First-principles data

| Crystal | Space group | System | Theory | Remark | Result |
|---|---|---|---|---|---|
| BaCu2In | R-3m | - | rev-vdW-DF2 | doubtful: it includes the strain energy of another functional's geometry | formation energy -0.16 eV atom⁻¹ |
| InGa3Te4 | P63mc | - | DD-r²SCANH | - | theoretical largest energy gap near the Fermi level 1.066 eV; theoretical energy gap between occupied and unoccupied states 1.066 eV |
| TaHfBa2O6 | Fm-3m | K_{Ba}, 1 out of 8 | PBEsol | - | substitution energy E_sub 0.76 eV |
| CaHOF (010) | Pmn21 | 11.1 Å thick film | r2SCAN | - | VBM depth below vacuum 6.99 eV |